DFT results

crystal; symmetry; method; enthalpy of formation [eV per atom]
Li3MgBeAl7Sb4Te8; P1; r2SCAN+rVV10; -0.58
Nb2Sn2O7; C2, monoclinic; r2SCAN meta-GGA; -2.29
Ir2Hg2O7; Fd-3m, cubic; r2SCAN meta-GGA; -0.71
Bi2Ca6S9; C2/c, monoclinic; r2SCAN meta-GGA; -1.83
Al2RhNi; Fm-3m, cubic; r2SCAN+rVV10; -0.85
Al2Ga4O9; P-3c1, trigonal; HSE06 hybrid DFT; -2.33
YSeF; Cmcm, orthorhombic; HSE06 hybrid DFT; -3.11
Hf3Ge7TcSiF32; Pm, monoclinic; r2SCAN+rVV10; -2.89
(NH4)2Mo7S14·2NH3; Pm, monoclinic; r2SCAN+rVV10; -0.66
Tc4ZrGe2; R-3m, rhombohedral; r2SCAN meta-GGA; -0.17
Ge7As6; C2/m, monoclinic; r2SCAN meta-GGA; -0.03
Ti3W2Pt2C4; R-3m; r2SCAN meta-GGA; -0.65